Computed values

Task: estimate the r²SCAN result for substitutional Ge_(1−x)Te_x (Fd-3m, x = 3.12%, [Te] = 1.4×10²¹ cm⁻³) (neutral dopant in a -43m configuration, repeated periodically, cell clamped at the dopant-free r2SCAN lattice) (remark: not checked against measurements).
Answer: mean Te nearest-neighbour bond length 2.732 Å, displacement of the Te atom from its ideal lattice site 0.00 Å and average nearest-neighbor distance of the replaced atom in the undoped crystal 2.458 Å